Simulation summary

- amorphous InGaZnO4, In atom (bonded to 6 O at 2.10 to 2.24 Å), defect-free, quenched sample 3: r²SCAN (remark: such values missed their lab check, which had only other elements; a learned potential made the glass) nuclear quadrupole interaction constant C_Q(¹¹⁵In) -143 MHz, EFG tensor asymmetry 0.14